Calculated properties

Cs3Sm2TbS6 (cesium samarium terbium sulfide) (C2/m, no. 12) was studied in r2SCAN+rVV10, where its electron effective mass for density of states calculations equals 1.2 m₀, its electron effective density of states (Nc) at 300 K equals 3.3e+19 cm^-3, its energy separation to the next conduction band equals 0.55 eV, its valence-band hole effective mass equals 1.0 m₀, its density of states effective mass of holes equals 1.9 m₀ and its valence band effective density of states N_v at 300 K equals 6.6e+19 cm^-3.

Li6NIBr2 (C2/m, no. 12) was studied in DFT (r2SCAN), where its electron effective mass for density of states calculations equals 0.45 m₀, its electron effective density of states (Nc) at 300 K equals 7.6e+18 cm^-3, its energy separation to the next conduction band equals 0.20 eV, its valence-band hole effective mass equals 4.3 m₀, its density of states effective mass of holes equals 11 m₀ and its valence band effective density of states N_v at 300 K equals 8.6e+20 cm^-3.